Calculated properties

Compound	Case	Method	Remark	Result
(101)-oriented alpha-cristobalite SiO₂ with a silanol number of 4.9 OH/nm2 (all single silanols)	reaction Zr-O-H* + SiMe3(NMe2) → Zr-O-SiMe3* + HNMe2 (next cycle's ligand exchange; following O-H* + ZrCl4 → O-ZrCl3* + HCl and then O-ZrCl3* + H2O → O-ZrCl2(OH)* + HCl and then O-ZrCl2(OH)* + H2O → O-ZrCl(OH)2* + HCl and then O-ZrCl(OH)2* + H2O → O-Zr(OH)3* + HCl; the grafted Zr is bonded to one O and one OH of the surface), 1.63 nm² supercell	r²SCAN+rVV10	-	ΔZPE‡ relative to the adsorbed pre-reaction complex 0.09 eV; vibrational zero-point contribution to the saddle-point energy relative to the reactants at infinite separation 0.09 eV; change in zero-point energy upon adsorption, before any reaction 0.00 eV; reaction zero-point energy change ΔZPE (infinitely separated reactants to infinitely separated products) 0.10 eV
Ge(100)-(2×1) surface with one OH and one H per dimer (all OH on the same side of the dimer row)	etch step (*Ge)2(*GeH)Ge(OH) + HBr(g) → (*Ge)2(*GeH)GeBr + H2O(g) (HBr replacing OH), at the Ge (initially O 1.80 Å, Ge 2.44/2.45/2.52 Å) where the 1.80 Å bond breaks, 1.28 nm² cell area	r²SCAN+rVV10	a proton is already shared or passed in the adsorbed state; the saddle covers only a later part of the step	vibrational zero-point correction to ΔE‡ with respect to the pre-reaction adsorption complex 0.01 eV
Si(100)-(2×1), with one Cl on each dimer atom	etch step (*Si)2(*SiCl)SiCl + Cl(g) → (*Si)(*SiCl)SiCl2 + *Si• (Cl• breaking the Si-Si back bond; biaxially strained by +2%), 1.23 nm² cell	r²SCAN+rVV10	the saddle may be that of another motion	change in zero-point energy from the adsorbed state to the transition state 0.00 eV
Si₀.₅Ge₀.₅(100) with an Si-OH and an Ge-H end to every dimer, on alternate sides of the row	etch step (*GeH)(*Si)2Si(OH) + HCl(g) → (*GeH)(*Si)SiCl(OH) + *SiH (HCl breaking the Si-Si back bond), before the step the site Si has bonds of 1.66 (to O), 2.35 and 2.37 (to Si) and 2.47 Å (to Ge), 1.22 nm² slab cell	r²SCAN+rVV10	one random arrangement of the alloy	change in zero-point energy from the adsorbed state to the transition state -0.08 eV; difference in zero-point vibrational energy between the transition state and the separated reactants -0.02 eV; ZPE correction to E_ads before reaction 0.06 eV; reaction ZPE change, ΔZPE_rxn (product minus separated reactants) 0.07 eV
GaAs(110) with adsorbed OH (one per top Ga) and H (one per top As)	reaction O-H* + AlMe3 → O-AlMe2* + CH4 (first ligand exchange), 1.35 nm² surface cell	r²SCAN+rVV10	-	ΔE_ZPE of the intrinsic activation barrier (adsorbed state → TS) -0.11 eV; change in the transition-state energy on including ZPE, versus separated reactants -0.01 eV; ZPE(adsorbed state before reaction) − ZPE(separated reactants) 0.10 eV; change in the reaction energy on including ZPE, for separated reactants going to separated products 0.08 eV
Ge(001)-(2×1):H surface, apart from the reacting sites	reaction I* + H* → HI(g) (recombinative desorption) at the two atoms of one dimer (Ge-I and Sn-H), 2.56 nm² surface cell	r²SCAN+rVV10	-	ΔZPE‡ -0.03 eV; difference in zero-point energy between the separated products and the reactant state (products minus reactant) -0.05 eV
β-Si₃N₄(0001) terminated with 6.0 NH₂ and 6.0 NH groups per nm²	reaction N-H* + TiCp(NMe2)3 → N-Ti(C5H5)(NMe2)2* + HNMe2 (first ligand exchange), 1.50 nm² supercell	r²SCAN+rVV10	-	ΔZPE‡ relative to the adsorbed pre-reaction complex -0.05 eV; vibrational zero-point contribution to the saddle-point energy relative to the reactants at infinite separation -0.05 eV; change in zero-point energy upon adsorption, before any reaction 0.01 eV; reaction zero-point energy change ΔZPE (infinitely separated reactants to infinitely separated products) -0.03 eV
clean anatase-TiO₂(101)	reaction N2H4 → NHNH2* + H* (dissociative adsorption), 1.16 nm² supercell	r²SCAN+rVV10	-	ΔZPE‡ relative to the adsorbed pre-reaction complex -0.17 eV; vibrational zero-point contribution to the saddle-point energy relative to the reactants at infinite separation -0.08 eV; change in zero-point energy upon adsorption, before any reaction 0.09 eV; ZPE(product) − ZPE(separated reactants) 0.01 eV
clean InN(0001)-(2×2) with In adatoms	reaction N2H4(g) → NH2* + NH2* (dissociative adsorption; NH2 goes to the In rest atom and NH2 to the In adatom) at an adatom and the nearest rest atom (bare In and bare In), 1.30 nm² surface cell	r²SCAN+rVV10	a structure isn't fully relaxed	ΔE_ZPE of the intrinsic activation barrier (adsorbed state → TS) -0.14 eV; change in the transition-state energy on including ZPE, versus separated reactants -0.06 eV
amorphous InGaZnO₄ with 6.9 × 10¹⁴ OH groups/cm²	reaction O-H* + SiMe3(NHSiMe3) → O-SiMe3* + SiMe3(NH2) (first ligand exchange), 1.16 nm² supercell	r²SCAN+rVV10	one patch of a glass that a learned potential made	ΔZPE‡ relative to the adsorbed pre-reaction complex 0.05 eV; vibrational zero-point contribution to the saddle-point energy relative to the reactants at infinite separation 0.08 eV; change in zero-point energy upon adsorption, before any reaction 0.03 eV; reaction zero-point energy change ΔZPE (infinitely separated reactants to infinitely separated products) 0.00 eV
otherwise H-passivated 4H-SiC(0001) surface with bilayer-high steps	reaction SiH2Cl2(g) → SiHCl2* + H* (dissociative adsorption) at two neighbouring atoms of a step's edge (bare C and bare C), 2.62 nm² surface cell	r²SCAN+rVV10	the saddle covers only part of the step	ΔE_ZPE of the intrinsic activation barrier (adsorbed state → TS) -0.09 eV; change in the transition-state energy on including ZPE, versus separated reactants -0.09 eV
(0001) surface of AlN, hydrogen-terminated away from the reaction site	reaction OH* + H* → H2O(g) (recombinative desorption) at two neighbouring top atoms (Al-OH and Al-H), 3/4 ML H, 1.00 nm² supercell	r²SCAN+rVV10	-	ΔZPE‡ -0.06 eV; difference in zero-point energy between the separated products and the reactant state (products minus reactant) -0.03 eV